Formula; Functional; Remark; Result
Se-S-Si glass (33 at.% S and 5 at.% Si, balance Se); r2SCAN+rVV10; a learned potential made the glass; "mass density (ρ) 3.354 g cm⁻³; elastic modulus 9.29 GPa; mean coordination number 2.10; average nearest-neighbor bond length 2.251 Å; formation energy 0.0154 eV per atom"
zinc germanium aluminum oxide glass (Zn0.56Ge0.3Al0.14O1.37); r2SCAN+rVV10; a learned potential made the glass; "mass density (ρ) 4.790 g cm⁻³; elastic modulus 86.9 GPa; cation coordination number (mean) 4.31; average nearest-neighbor bond length 1.898 Å; formation energy -1.89 eV per atom"
glassy W-Ir-Fe (25 at.% Ir and 17 at.% Fe, balance W); r2SCAN meta-GGA; a learned potential made the glass; "mass density (ρ) 18.03 g cm⁻³; mean coordination number 12.5; average nearest-neighbor bond length 2.791 Å; formation energy 0.181 eV per atom"
S-As-Te glass (29 at.% As and 14.2 at.% Te, balance S); a learned potential; -; "mass density (ρ) 3.415 g cm⁻³; total atom concentration 35.42 atoms/nm³; mean coordination number 2.313"
Al21.1Si17.3O52.4N9.2 glass; r2SCAN+rVV10; a learned potential made the glass; "mass density (ρ) 2.805 g cm⁻³; elastic modulus 128 GPa; cation coordination number (mean) 4.20; average nearest-neighbor bond length 1.747 Å; formation energy -2.75 eV per atom"
Ge-Te-Sb glass (33 at.% Te and 32 at.% Sb, balance Ge); r2SCAN+rVV10; a learned potential made the glass; "mass density (ρ) 5.733 g cm⁻³; elastic modulus 31.8 GPa; mean coordination number 3.12; average nearest-neighbor bond length 2.733 Å; formation energy 0.0924 eV per atom"
amorphous Si63Mg37 oxynitride with 30% N; r2SCAN+rVV10; a learned potential made the glass; "mass density (ρ) 2.807 g cm⁻³; elastic modulus 124 GPa; cation coordination number (mean) 4.28; average nearest-neighbor bond length 1.835 Å; formation energy -2.37 eV per atom"
amorphous Fe45Co30Zr15B10; r2SCAN meta-GGA; a learned potential made the glass; "mass density (ρ) 7.605 g cm⁻³; mean coordination number 12.2; average nearest-neighbor bond length 2.615 Å; formation energy -0.0203 eV per atom"
amorphous W45Al28B27; r2SCAN meta-GGA; a learned potential made the glass; "mass density (ρ) 11.73 g cm⁻³; mean coordination number 11.6; average nearest-neighbor bond length 2.639 Å; formation energy 0.0650 eV per atom"
tantalum tellurium oxide glass (Ta0.55Te0.45O2.275); r2SCAN+rVV10; a learned potential made the glass; "mass density (ρ) 6.461 g cm⁻³; elastic modulus 65.0 GPa; cation coordination number (mean) 4.90; average nearest-neighbor bond length 1.957 Å; formation energy -2.22 eV per atom"
non-crystalline 75SiO2–13.6Ta2O5–5.7HfO2–5.7ZrO2 (mol%); r2SCAN+rVV10; a learned potential made the glass; "mass density (ρ) 3.952 g cm⁻³; elastic modulus 73.3 GPa; cation coordination number (mean) 4.47; average nearest-neighbor bond length 1.762 Å; formation energy -3.03 eV per atom"
Si37.3O38.9N23.8 glass; r2SCAN+rVV10; a learned potential made the glass; "mass density (ρ) 2.678 g cm⁻³; elastic modulus 147 GPa; cation coordination number (mean) 3.99; average nearest-neighbor bond length 1.679 Å; formation energy -2.11 eV per atom"